Cleavage through a sheet of Sn on Cu sites in the (100) plane of Cu [Fm-3m] (3.92 Sn per nm² or 1 per 4 primitive cells of the plane, neutral cell, cut between atomic planes 1.79 Å apart) was studied in RPBE on rescaled r²SCAN geometries (remark: not checked against measurements), where its change in rigid work of separation per Sn atom relative to the pure crystal equals -0.87 eV, its peak cohesive stress in unrelaxed cleavage, approximated by the stress at r2SCAN's peak-stress opening equals 15.1 GPa and its relative change in peak traction compared with the pure crystal, estimated at the r2SCAN peak opening equals -17.5 %.
Within HSE06 on r²SCAN geometries, an O vacancy (charge +1; the missing O was bonded to 4 Zn; nearest metals Zn at 1.8 Å, Zn at 2.0 Å, Zn at 2.1 Å, Ga at 2.9 Å and Zn at 3.0 Å) in a-GaZnO (Ga:Zn = 1:2) (remark: not checked against measurements; a learned potential made the glass; this form is never the stable one in HSE06) is found to have an overall ESR hyperfine broadening from In, Ga and H nuclei (standard deviation σ) of 1.0 mT, an rms width of the whole ESR spectrum from In, Ga and H hyperfine coupling with the dominant nucleus omitted of 0.7 mT and a fractional spin participation ratio in a supercell of approximately 160 atoms of 0.064.
Within r²SCAN+rVV10, an unsupported 8-cation-layer (010) slab cleaved from ferroelectric o-Hf0.5Zr0.5O2 (Pca21) (polar axis c, Hf and Zr in alternate planes, in-plane lattice relaxed, with areas as cut, bare) (remark: not checked against measurements) is found to have an average bond length of 2-fold coordinated surface O of 1.98 angstrom, a mean Bader charge of 2-coordinate oxygen at the surface of -1.22 e, an average bond length of 4-fold coordinated surface O of 2.22 angstrom and a mean Bader charge of 4-coordinate oxygen at the surface of -1.37 e.
Within LDA, Ruddlesden-Popper Sr3Ti2O7 with 1 Al for Ti and 1 Nb for Ti in 2 formula units (lowest arrangement found, stress-free, space group Amm2, the ideal Ruddlesden-Popper cell's axes a ≤ b) (remark: the same calculation in r2SCAN+rVV10 missed its lab check) is found to have a soft-mode frequency (E ∥ a) of 147 cm⁻¹, a soft-mode frequency along the b axis of 147 cm⁻¹, a polar soft-mode frequency ωSM along c of 199 cm⁻¹, a relative contribution of the soft mode to the lattice dielectric constant along a of 0.26, a fraction of the b-axis ionic permittivity due to the soft mode of 0.26 and a relative contribution of the soft mode to the lattice dielectric constant along c of 0.31.
Within scalar-relativistic r²SCAN, the Li–Cr pair (neutral atoms, isolated) (lowest electronic state found, spin-unrestricted) is found to have a ⟨S²⟩(R = 0.7 Å) of 0.75, a ⟨S²⟩(R = 0.8 Å) of 0.76, a ⟨S²⟩(R = 0.9 Å) of 0.76, a ⟨S²⟩(R = 1 Å) of 0.77, a ⟨S²⟩(R = 1.1 Å) of 0.95 and a ⟨S²⟩(R = 1.2 Å) of 8.87.
the gas-phase reaction AlCl2(OAc) → AlCl2 + OAc was studied in r²SCAN-D4//PBE0-D3(BJ) (remark: not checked against measurements), where its bond dissociation energy at 298 K (as an enthalpy) equals 535.0 kJ/mol.
an extra Ga atom in amorphous Al2O3 (charge +3, Fermi level at mid-gap, mean over cells' lowest sites) was studied in PBEsol on r²SCAN geometries (remark: not checked against measurements; a learned potential made the glass), where its solution energy with bulk gallium as the reference state equals 1.33 eV and its solution energy relative to a free Ga atom equals -1.73 eV.
A surface Rh atom (bonded to 9 Rh, and to C of the adsorbate; level with the adsorbate-free surface's top heavy atom; one of 3 alike) beside the adsorbed product of the step InMe3 → InMe2* + Me* on bare Rh(111) (coverage 1.01 per nm²) was studied in r²SCAN ΔSCF on r²SCAN+rVV10 geometries (remark: its lab check passed, but had no case like this; the product may have lower forms), where its Fermi-referenced Rh 3d5/2 XPS binding energy calibrated to a single measured peak equals 306.94 eV, its Rh 3d5/2 CLS relative to the substrate component equals -0.28 eV, its initial-state contribution to the Rh 3d5/2 core-level shift relative to the substrate peak equals -0.34 eV and its core-hole screening contribution to the Rh 3d5/2 BE shift relative to the substrate signal equals 0.06 eV.
the reaction Ir(MeCp)(chd)* → Ir(cyclo[C(CH2)CHCHCHCH])(chd)* + H* on Ir(111) precovered with 3.7 NH per nm² (1.61 nm² cell, chd: 1,3-cyclohexadiene) was studied in optB88-vdW//rev-vdW-DF2 (remark: the same calculation in rev-vdW-DF2 missed its lab check on clean surfaces' barriers; the search may have missed a lower arrangement of the layer; it binds differently on the clean surface), where its change in transition-state energy from the clean surface, with both energies relative to the gas equals 0.69 eV.
Within transition-state theory on ωB97M-V//r²SCAN+rVV10, the reaction O-H* + SiMe2(NMe2)2 → O-SiMe2(NMe2)* + HNMe2 (SiMe2(NMe2)2 = bis(dimethylamino)dimethylsilane) on amorphous Ta2O5 with 4.7 OH per nm² (1.27 nm² cell, gas at 10 Pa) (remark: not checked against measurements; one patch of a glass that a learned potential made; the slab has a lower form; with estimated vibrations) is found to have an Ea for desorption of the gaseous product (Arrhenius, 250 °C) of 0.64 eV and a base-10 logarithm of the product desorption rate constant in s⁻¹ at 250 °C of 8.9.
Within PBEsol ΔSCF on r²SCAN+rVV10 geometries, a C atom (bonded to H, O and 2 C) of intact adsorbed AlMe2(OiPr) on OH/H-terminated Si(100)-(2×1) (one of each per dimer, all OH on the same side of the dimer row) (coverage 0.85 per nm²) (remark: not checked against measurements) is found to have an EB(C 1s) − EB(C 1s of C bonded to H, O and 2 C in gaseous AlMe2(OiPr)) of -1.49 eV.
Within r2SCAN, an O vacancy holding one H in amorphous In-Zn oxide (In:Zn = 1:3) (charge +1, with H bonded to Zn at 1.76 Å, Zn at 1.78 Å, In at 2.34 Å, and 2.77 Å from the nearest O) (remark: a learned potential made the glass; this method's wavenumbers just missed their lab check) is found to have a highest H vibrational frequency in the harmonic approximation of 1220 cm⁻¹ and a Bader charge on H of -0.49 e.